Simulation summary

With HSE06 hybrid DFT, we obtain for Sr2SbAsH2 in Pm an energy relative to the composition-weighted average of SrAsH and SrSbH in their P21/m forms of 19.61 meV/atom.